crystal  functional  nearest-neighbour Co_ads–Si_surf distance [Å]  shortest Co(adsorbate)–Co(surface) bond length [Å]  nearest-neighbour C_ads–Co_surf distance [Å]  nearest-neighbour C_ads–Si_surf distance [Å]  nearest-neighbour O_ads–Si_surf distance [Å]  largest Co-C bond length inside the adsorbate [Å]
surface-bound Co(CO)4 on silicon-terminated CoSi2(111)  rev-vdW-DF2  2.44  2.72  1.83  2.16  1.84  1.85